First-principles data

DFT-PBEsol gives Ga₂Ru in No. 70 (at 1.5 GPa) a softest optical mode frequency at q = 0 (negative if unstable) of 78.97 cm-1.